Calculated properties

Sc4SeS5 in C2/m, H_i, at the allowed chemical potentials that minimize its formation energy / r²SCAN with HSE06 band edges / formation energy (charge +1, Fermi level at VBM): -0.48 eV / formation energy (charge 0, Fermi level at VBM): 0.50 eV
zinc-blende SiGe, Sn_Ge-P_Si pair, chemically ordered alloy / DFT-HSE06 (remark: P_Si–Sn_Ge(+1) can rearrange into a lower defect) / μ_spin(q = +1): 0 μ_B
TlSbTe2 in R-3m, (10-11) surface, ending in half a plane of Tl over Te / r²SCAN+rVV10 / azimuthally averaged tensile surface stress: 0.0 N/m
U2O2Te(1 0 3) slab in I4/mmm, terminated by O over U / DFT-r2SCAN / sphere-integrated magnetisation of the outermost uranium atoms: 2.21 μ_B
Cu0.375Ag0.625AlTe2 in I-42d, random mixed crystal / DFT-HSE06 / energy gap to the conduction band edge at the zone-boundary point k = (0.5, 0.5, 0): 2.49 eV
yttrium rhodium germanide Y4Rh9Ge5 in R-3m, (0001) surface, terminated by half a layer of Ge over Y / DFT-r2SCAN / vacuum work function: 3.10 eV
BaB2S4(0001) slab in R-3c, terminated by Ba over 3 S / r²SCAN+rVV10 / vertical relaxation of surface barium (negative towards the centre of the slab): -1.80 Å
CaCl2·6H2O(10-11) slab in P321, terminated by H over H, O and H, from the bulk band edges / DFT-HSE06 / CBM depth below vacuum: 1.15 eV
Cu2ZnSn0.625Ge0.375S4 in I-4, random mixed crystal / DFT-r2SCAN / enthalpy of mixing: 2.7 meV per atom / ΔH_mix/[x(1 − x)]: 0.091 eV per shared site / density: 4.53 g/cm3 / excess volume relative to Vegard's law: 0.0 %
zinc nickel oxide Zn2NiO4 in Imma, (0 1 1) surface, terminated by Zn over 3 O / DFT-r2SCAN / vacuum work function: 6.84 eV
Bi2O5Te(1 2 0) slab in Aem2, terminated by Te over BiO, from the bulk band edges / DFT-HSE06 / E_vac − E_VBM: 5.64 eV
L12 TaRh3 in Pm-3m, (100) surface, ending in TaRh over 2 Rh / DFT-r2SCAN / vacuum work function: 4.79 eV